At the transition-state theory on HSE06-D3(BJ)//r2SCAN+rVV10 level, the reaction Ge2H6(g) → GeH3* + GeH3* (dissociative adsorption; GeH3 goes to the Ge atom and GeH3 to the Ga atom) at the two atoms of one dimer (bare Ge and bare Ga) on Ge(001)-(2×1) with all other surface sites capped by H (A = 2.56 nm² per surface cell) (remark: r2SCAN+rVV10 missed its lab check on barriers) shows a base-10 logarithm of the per-site rate (s⁻¹, per free site) of barrier crossing from the gas at 1 Torr and 300 °C of 0.9, a base-10 logarithm of the per-site rate (s⁻¹, per free site) of barrier crossing from the gas at 1 Torr and 400 °C of 1.1, a base-10 logarithm of the per-site rate (s⁻¹, per free site) of barrier crossing from the gas at 1 Torr and 500 °C of 1.2, a log10 of the rate constant in s⁻¹ from the adsorbed state at 300 °C of 5.9, a log10 of the rate constant in s⁻¹ from the adsorbed state at 400 °C of 7.0 and a log10 of the rate constant in s⁻¹ from the adsorbed state at 500 °C of 7.7. At the LAK with a full core hole on r2SCAN geometries level, an O atom (neighbours In at 2.09 Å (which has 5 O), Zn at 2.11 Å (5 O), In at 2.12 Å (5 O), In at 2.19 Å (6 O)) in amorphous oxide of In and Zn in the atomic ratio 1:1 (quenched sample no. 6, free of defects, convolved with a 1 eV broadening function, energies calibrated on the observed peak of ZnO) (remark: not checked against measurements; a learned potential made the glass) shows an O K-edge XAS peak cross-section (1st of 3 peaks) of 1.08 Mb, an absolute height of the 2nd of 3 peaks in the oxygen K-edge absorption spectrum of 0.74 Mb and a photoabsorption cross-section σ at the 3rd of 3 O K-edge peaks of 0.62 Mb. According to a mean-field microkinetic model on optB88-vdW//rev-vdW-DF2 (worse than guessing on published processes), thermal ALD of MoSi2 on Si-terminated hexagonal MoSi2(10-11) from Mo(N(CH3)2)4, then SiH3CH3 (doses: 10 Pa for 2 s then 100 Pa for 10 s, with 5 s purges) (remark: this model missed its lab check; growth from the precursor alone may be false; the model has no sink for the precursor's carbon, so any that stays limits growth; saturation is unsure, as dense layers rebuild the surface; no growth of MoSi2, with solid C favoured; that may be false, as this functional puts deposition too far uphill; the precursor alone deposits more if its residues can form a compound) has a net number of Mo atoms deposited per unit area per cycle at 400 °C of 0.00 atoms/nm² and a net number of Si atoms deposited per unit area per cycle at 400 °C of 0.00 atoms/nm². At the LAK on r2SCAN geometries level, an O atom (bonded to 1 Ga and 2 Zn; to 1 Ga and 3 Zn without the defect; 3.84 Å from the defect) at interstitial H (charge +1; as a hydroxyl; nearest metals Ga at 2.4 Å, Zn at 2.5 Å, Zn at 2.5 Å, Zn at 2.7 Å and Zn at 2.7 Å) in amorphous oxide of Ga and Zn in the atomic ratio 1:2 (remark: such values missed their lab check; a learned potential made the glass; includes a lasting rearrangement of the glass) shows a NQCC C_Q for ¹⁷O of 3.20 MHz. According to r2SCAN+rVV10//rev-vdW-DF2, the reaction TiCpCl3* → Ti(cyclo[CCHCHCHCH])Cl3* + H* on Al-terminated Al3Ti(110) precovered with 17.1 H per nm² (in-plane cell area 1.4 nm²) (remark: the same calculation in rev-vdW-DF2 missed its lab check on clean surfaces' barriers; the surface itself rearranges; the layer rearranges into a higher form than its reference, and a lower one may exist; the search may have missed a lower arrangement of the layer; any barrier to entering the layer is left out) has an ETS − E(gas-phase reactant) of -0.06 eV. At the r2SCAN on PBEsol geometries level, randomly distributed substitutional Cu on Si sites in nickel disilicide (Fm-3m) (c = 12.1/100 per lattice site, or 18% relative to Si sites only) shows a Fermi-level DOS per atom of 0.29 states/(eV atom). At the r2SCAN+rVV10 level, an N atom (in C2H7NSi; bonded to 2 C and Si; accepting an H bond from O) of the adsorbed product of the step O-H* + O-SiH(NMe2)2* → (O)2SiH(NMe2)* + HNMe2 (earlier: SiH(NMe2)3 binds at O-H and loses NMe2 as HNMe2) on hydroxylated α-Al2O3(0001) slab carrying 15.3 bridging OH groups per square nanometer of surface (adsorption density 0.73 nm⁻²) (remark: the product may have lower forms) shows a distance from N to its nearest bonded C neighbour of 1.45 Å, a maximum bond distance r_max(N–C) of 1.46 Å, an internuclear distance of the nitrogen-silicon bond of 1.79 Å, a r(H···A) as hydrogen-bond acceptor from O–H of 1.71 Å and a height h above the top non-H atom of the adsorbate-free slab of 2.1 Å. At the PBEsol level, interstitial Cr in wurtzite AlN (P63mc) (charge +3, 3 unpaired electrons) shows a shortest Cr–Al distance around Cr (×2) of 2.33 Å, a Cr–Al stretching force constant for the 2 nearest Al neighbors of 10.3 eV/Å², a separation between chromium and its 6th closest neighboring nitrogen atom of 2.37 Å, a Cr–N stretching force constant for the 6th nearest N atom of -1.6 eV/Å², an interatomic distance r(Cr–Al) to the 3rd closest Al atom of 2.41 Å and a Cr–Al bond-stretching force constant k (3rd closest Al atom) of 8.2 eV/Å². According to r2SCAN+rVV10, BF3 on fluorinated bixbyite In2O3(111) (3.4 bridging F/nm²) (coverage 0.56 × 10¹⁴ cm⁻², molecular state) has a q_ads (Bader, net) of -0.02 e and a shift in the local vacuum level above the surface upon adsorption of 0.36 eV. According to PBEsol, the band of the antisymmetric deformation of CH3 bonded to Mo and Si (mixed with the umbrella of CH3 bonded to Mo and Si; the lower in wavenumber of 2 such; 2 modes per cell) at the reacting site before the step F* + SiMe3* → SiMe3F (earlier: SiMe3F dissociates at its bond to F) on clean (110) surface of molybdenum (in-plane cell area of 1.1 nm²) (remark: such values missed their lab check in r2SCAN+rVV10) has an intensity-weighted mean harmonic frequency of 1221 cm^-1. According to r2SCAN ΔSCF on r2SCAN+rVV10 geometries, a C atom (bonded to 3 H and N; one of 5 alike) of intact adsorbed ZrCp(NMe2)3 on bare monoclinic HfO2(-111) (coverage 0.76 per nm²) (remark: not checked against measurements) has a C 1s BE shift vs. C bonded to 3 H and N in ZrCp(NMe2)3(g) of -0.39 eV, an initial-state part of the C 1s shift (relative to C bonded to 3 H and N in gaseous ZrCp(NMe2)3) of 0.76 eV and a final-state contribution to the C 1s core-level binding-energy shift relative to C bonded to 3 H and N in gas-phase ZrCp(NMe2)3 of -1.15 eV. According to LDA, P21/c Hf0.5Zr0.5O2 with 6.25% of the cations replaced by Sc and 6.25% by P (0 GPa, Hf14Zr14Sc2P2O64 quasirandom supercell, single configuration) (remark: not checked against measurements) has a ΔE vs. Pca2_1 of -41.2 meV per formula unit. According to G0W0@ωB97X-D3(BJ)//ωB97X-D3(BJ), gaseous Ir(O2CH)2 (name: bis(formato)iridium) (remark: not checked against measurements) has a binding energy of occupied level 19 counted down from the HOMO, degenerate levels counted once of 21.3 eV, a binding energy of occupied level 20 counted down from the HOMO, degenerate levels counted once of 31.3 eV and a binding energy of occupied level 21 counted down from the HOMO, degenerate levels counted once of 34.6 eV. At the rev-vdW-DF2 level, the reaction Hf(CH3)2(Cp)* → Hf(CH3)2* + (Cp)* on Si-terminated HfSi(210) (axes b < c < a) (remark: this method puts whole depositions too far uphill) shows a reaction energy with each species adsorbed separately of 0.79 eV. At the optB86b-vdW on r2SCAN geometries level, a Nb_Ru center in ruthenium monosilicide (Pm-3m) (rich limits from the elemental reference phases or the onset of spontaneous vacancy formation, neglecting secondary compound phases) (remark: not checked against measurements; may not be converged with the cell's size) shows a Nb impurity formation energy in the Ru-rich limit, referenced to bulk Nb of 0.69 eV and a Nb impurity formation energy in the Si-rich limit, referenced to bulk Nb of 0.09 eV. At the HSE06 level, the Y_La-Hf_La associate in hexagonal lanthanum sesquioxide (P-3m1) (charge 0, spin 1/2, about C1 symmetry, nucleus: O with 1 Y at 2.23 Å and 3 La at 2.34 to 2.59 Å, part of the defect, 4.9 Å from the atom with the most spin) shows a ¹⁷O hyperfine coupling (Axx + Ayy + Azz)/3 of -2.12 MHz, a ¹⁷O anisotropic HFCC A_aniso (A∥ = A_iso + 2A_aniso) of -0.16 MHz and an integrated spin magnetization in the atom's Voronoi volume of 0.003 electrons. According to HSE06 on r2SCAN geometries, an In atom (bonded to 6 O; 2.49 Å from the defect) at interstitial H (charge +1; as a hydroxyl; nearest metals In at 2.5 Å, In at 2.6 Å, Zn at 2.6 Å, In at 2.7 Å and Zn at 2.7 Å) in amorphous oxide with a metal composition of In:Ga:Zn = 5:1:3 (remark: such values missed their lab check, which had only other elements; a learned potential made the glass) has a ¹¹⁵In nuclear quadrupole coupling constant (C_Q) of 214 MHz. At the r2SCAN+rVV10 level, a Pca2_1 ZrO2 (011) slab in vacuum (8 cation layers) (unpassivated film, in-plane lattice biaxially strained by -3%, c is the polar axis) (remark: this method missed its lab check; it may have no barrier to the lower form; only metastable) shows a relative change in interlayer spacing from the bulk value for cation layers 1 and 2 (layer 1 at the positive face of the polarisation) of 4.9 %, a relative change in interlayer spacing from the bulk value for cation layers 2 and 3 (layer 1 at the positive face of the polarisation) of -2.5 %, a relative change in interlayer spacing from the bulk value for cation layers 3 and 4 (layer 1 at the positive face of the polarisation) of -1.7 %, a relative change in interlayer spacing from the bulk value for cation layers 4 and 5 (layer 1 at the positive face of the polarisation) of 2.3 %, a relative change in interlayer spacing from the bulk value for cation layers 5 and 6 (layer 1 at the positive face of the polarisation) of -2.9 % and a relative change in interlayer spacing from the bulk value for cation layers 6 and 7 (layer 1 at the positive face of the polarisation) of 8.6 %. According to r2SCAN on r2SCAN+rVV10 geometries, an In atom (in C2H6In; bonded to 2 C, and to 2 N of the surface) of the adsorbed product of the step N-H* + InMe3 → N-InMe2* + CH4 on NH-terminated TiN(111) (1 ML of NH on the sites of the next N layer) (adsorption density 1.08 nm⁻²) (remark: an idealized termination; the product may have lower forms) has a net Bader charge of the indium atom in the ground state of 1.38 e. At the PBEsol level, the band of the antisymmetric Si-Cl stretch of Cl bonded to Si (the lower in wavenumber of 2 such; one mode per cell) at the reacting site after the step O-H* + SiCl4 → O-SiCl3* + HCl on SiO2 (amorphous, surface OH: 4.1 nm⁻²) (in-plane cell area of 1.5 nm²) (remark: one small patch, and a learned potential made the glass; another conformer than in r2SCAN+rVV10; the product may have lower forms) shows an average length of the stretching bonds of 2.041 Å. According to LDA, an NbOI2-type monolayer of TaOBrI (Br above, I below) (in a form with no polar shift, on the polar form's lattice) (remark: not checked against measurements; it has no polar well) has an energy difference ΔE (this structure minus the polar one) of 0.0 meV per 8-atom cell. At the r2SCAN+rVV10 on rescaled PBEsol geometries level, the (301) surface of nickel (Fm-3m) (stepped surface with (100) terraces, unreconstructed) (remark: not checked against measurements) shows a WF of 4.6 eV. Experimentally, Ni (Fm-3m) has a work function of 5.15 eV (clean metal electrode). At the r2SCAN molecular dynamics level, the recoil ejection of Cl from the surface of Cl-modified Pt(111) (1.2 Cl nm⁻² added to the bare surface) (individual trajectory of chlorine recoiling perpendicularly outward from the very top of the slab, initial kinetic energy 3.014 eV, 3 Cl–Pt bonds to the surface, 0 K, 0.80 nm² cell) shows a local magnetic moment in the atomic spheres of the Cl at 14.49 fs of 0.05 Bohr magnetons, a local magnetic moment in the atomic spheres of the Cl at 27.71 fs of 0.09 Bohr magnetons, a local magnetic moment in the atomic spheres of the Cl at 47.81 fs of 0.25 Bohr magnetons, a local magnetic moment in the atomic spheres of the Cl at 73.92 fs of 0.45 Bohr magnetons and a local magnetic moment in the atomic spheres of the Cl at 105.18 fs of 0.52 Bohr magnetons. According to ωB97M-V//ωB97X-D3(BJ), the product complex of the gas-phase silylation Ni(CH2CHCH2)Cp + SiHCl3 → Ni(SiCl3)Cp + CH3CHCH2 (S = 0) (remark: not checked against measurements) has a H − H(separated reactants) at 298 K of -100.2 kJ mol⁻¹. According to rev-vdW-DF2, the band of the symmetric Ga-N stretch of NH bonded to three Ga (7 modes per cell) on (10-10) surface of GaN with one OH group bonded to each outermost gallium and one hydrogen atom to each outermost nitrogen (in-plane cell area of 1.0 nm²) (remark: not checked against measurements; less sure, as it couples to atoms that were held) has an IR intensity per cell with the field normal to the surface of 52 km/mol. According to r2SCAN, an O atom (bonded to 1 In and 2 Ga; 2.95 Å from the defect) at an O vacancy holding one H (charge -1; as H on metal; the missing O was bonded to 3 Ga; nearest metals Ga at 2.0 Å, Ga at 2.0 Å, Ga at 2.6 Å, In at 3.2 Å and Ga at 3.3 Å) in amorphous oxide of In and Ga in the atomic ratio 1:2 (remark: not checked against measurements; a learned potential made the glass; metals trap two of the electrons, and in HSE06 such forms are almost never as stable as charge +1; without the cell's charged background, about 0.2 eV higher per unit of positive charge; with the core hole its sign may differ) has an initial-state chemical shift of the O 1s binding energy from its mean in the defect-free film of 0.04 eV and an initial-state ΔBE(O 1s) vs. the same atom without the defect of -0.20 eV. At the HSE06 level, the Be_C-Al_C associate in diamond (carbon) (lowest-energy configuration for each charge state) shows a ΔV_rel (q = +1, EF = EV) of 9.3 Å³, an Ω_rel for q = +1 with EF at the conduction-band minimum of 10.1 Å³, a gradient of formation energy against tensile biaxial strain, (001) plane, charge +1, p-type limit (EF at VBM) of -479 meV/%, a minimum ∂E_form/∂ε over orientations, uniaxial tension along [110] with lateral relaxation, charge state +1, Fermi level at Ev of -316 meV/% and a max. dE_f/dε over orientations (uniaxial stress ∥ [110], tensile ε > 0, q = +1, EF = E_VBM) of -158 meV/%. According to r2SCAN, a Zn atom (bonded to 4 O; 2.60 Å from the defect) at interstitial H (charge -1; as a hydroxyl; nearest metals Ga at 2.5 Å, Zn at 2.6 Å, Zn at 2.6 Å, Zn at 2.9 Å and Ga at 2.9 Å) in amorphous oxide with a metal composition of In:Ga:Zn = 1:1:4 (remark: not checked against measurements; a learned potential made the glass; it may ionize in a larger cell; metals trap two of the electrons, and in HSE06 such forms are almost never as stable as charge +1; without the cell's charged background, about 0.2 eV higher per unit of positive charge; with the core hole its sign may differ) has an initial-state chemical shift of the Zn 1s binding energy from its mean in the defect-free film of 0.40 eV and an initial-state ΔBE(Zn 1s) vs. the same atom without the defect of 0.01 eV. At the PBE0-D3(BJ)/SMD//B3LYP-D4 with no outer waters level, the aqueous conversion of [Sn(C2O4)2(H2O)2] (octahedral, singlet, ligand bound by 4 carboxyl O) to [Sn(C2HO4)(C2O4)(OH)(H2O)2] (octahedral, singlet, ligand bound by 3 carboxyl O, protonated at carboxyl O) (balanced by liquid water; ligand, in any protonation state: oxalate) (remark: not checked against measurements) shows a Gibbs energy change under standard-state conditions at 25 °C of 10.3 kJ mol⁻¹. At the RPBE//rev-vdW-DF2 level, N2H4 adsorbed on Rh(111) precovered with 1.9 (MeCp) per nm² (1.57 nm² cell) (remark: the same calculation in rev-vdW-DF2 missed its lab check on clean surfaces; the clean surface's cell may differ in width) shows an adsorption energy difference from the bare surface (positive if weaker) of 0.33 eV. At the r2SCAN + T-matrix and Boltzmann transport level, a Cd_Ga center in beta-gallium sesquioxide (C2/m) (octahedrally coordinated Ga site, q = -1, defect density 1e20 cm⁻³, without phonon-carrier scattering, orientation-averaged) (remark: this method missed its lab check on dopants that give free carriers; the defect's scattering is probably a little low) shows a LTC at 300 K with the defect modelled solely by changes in interatomic force constants of 16.4 W m⁻¹ K⁻¹. At the TASK level, a Ge dangling bond (backed by two Ge and one Si) with added OH near the interface of SiO2 on relaxed Si0.25Ge0.75(001) (0.5 Å from interface 2 on the Si0.25Ge0.75 side) (remark: one site in one model; shallow levels aren't counted; a lower structure may be missing) shows a thermodynamically stable charge state for all Fermi levels in the Si0.25Ge0.75 gap of 0.00 e.